First-principles data

crystal & system & theory & remark & core-level Ti 2p3/2 binding-energy shift (relative to the substrate's own line) [eV] & initial-state part of the Ti 2p3/2 shift (relative to the substrate's own line) [eV] & final-state (screening) part of the Ti 2p3/2 shift (relative to the substrate's own line) [eV] \\
\hline
bare C54-phase TiSi2(001) & surface Ti atom (bonded to 6 Si, and to 2 O of the adsorbate; 0.1 Å above the adsorbate-free surface's top heavy atom) beside intact adsorbed RuO4, adsorbed at an areal density of 0.64/nm² & r2SCAN ΔSCF on r2SCAN+rVV10 geometries & its lab check passed, but had no case like this; the thin slab distorts; the surface is metastable, as it has a lower form; partly dissociated, with a bond stretched by over 18%; at best metastable, as a reacted form is lower; a bond of the surface opens & 1.02 & 1.38 & -0.36 \\
clean (100)-oriented TiN surface & surface Ti atom (bonded to 5 N, and to N of the adsorbate; 0.1 Å below the adsorbate-free surface's top heavy atom) beside reacted N2O (split into N2 (on Ti) and O (on Ti)), adsorbed at an areal density of 0.86/nm² & r2SCAN ΔSCF on r2SCAN+rVV10 geometries & its lab check passed, but had no case like this; other products may be lower & 0.00 & 0.03 & -0.03 \\